Task: estimate the DFT-r2SCAN result for Sc2Ir3Ge in P6_3/mmc.
Answer: formation energy from the elements -0.91 eV atom⁻¹